Calculated properties

RPBE run on Ge (Fd-3m), in tension along [100], other stresses relaxed (remark: not checked against measurements) finished: nominal tensile strain at the stress maximum = 25 %
GGA-PBEsol run on copper (Cu) (Fm-3m, #225), in tension along [100], other stresses relaxed (remark: not checked against measurements; in r2SCAN an instability sets in before the peak) finished: nominal tensile strain at the stress maximum = 37.5 %
RPBE run on iridium (Ir) (Fm-3m, #225), in tension along [211], other stresses relaxed (remark: not checked against measurements; in r2SCAN an instability sets in before the peak) finished: nominal tensile strain at the stress maximum = 12.5 %
RPBE run on C (Fd-3m), in tension along [221], other stresses relaxed (remark: not checked against measurements) finished: nominal tensile strain at the stress maximum = 13.2 %